rev-vdW-DF2 on r2SCAN+rVV10 geometries gives one Cd atom on free-standing monolayer 1T-HfSe2 with one Se vacancy in the upper face (remark: not checked against measurements; assumes that the spin changes freely) a barrier to pass through the sheet from where it lands (from above) of 2.92 eV and a barrier to pass through the sheet from where it lands (from below) of 2.04 eV.